First-principles data

r2SCAN predicts that Sr2MnTeO6 [C2/m, #12] has a calculated E_gap of 0.6 eV.

MACE-MPA-0 (machine-learned potential) gives Fe2Co3Pd3 [Pmmm, #47] (remark: without LO-TO splitting) a highest-frequency Γ mode without LO–TO splitting of 215 cm^-1.

LDA gives RuGe [Pm-3m] (+2.4% uniaxial strain along [001]) a V/N of 13 Å³/atom.

Stillinger-Weber (force field) predicts that ordered Cd0.5Hg0.5Te [P3m1, #156] (ε_[11-20] = -1%, uniaxial) (remark: without LO-TO splitting) has a highest-frequency Γ mode without LO–TO splitting of 199 cm^-1.

LDA predicts that a two-dimensional (2D) nanosheet of GeSSe (in the unit cell of TiSSe) (remark: doubtful) has a work function of 5.7 eV.

LDA predicts that Nb4Pb4C5Ge3 [P3m1, #156] has a density of states within about 0.4 eV of the Fermi energy of 0.576 states/eV per atom.

MACE-MPA-0 (machine-learned potential) gives ordered Ta0.5Nb0.5Co3 [P4/mmm, #123] (ε_[001] = +1.6%, uniaxial) a V/N of 12 Å³/atom.

PW91 gives Cd7S6Se [R3m, #160] an average electron effective mass of 0.11 m₀.